Simulation summary

r2SCAN gives Y₂Ir₅AlB₂ in P4/mbm an Y-4d N(EF) per eV per Y atom of 0.14, an Ir-5d N(EF) per eV per Ir atom of 0.21, an Al-3p N(EF) per eV per Al atom of 0.041 and a B-2p N(EF) per eV per B atom of 0.081.